Q: What does r2SCAN give for CuGaF6 (R-3)?
A: The maximum spin moment within an atomic sphere is 1.24 μB.

Task: estimate the r2SCAN result for Cr2C (Pnma).
Answer: maximum spin moment within an atomic sphere 1.66 μB and energy of the lowest competing magnetic order relative to the lowest altermagnetic order -42 meV per magnetic atom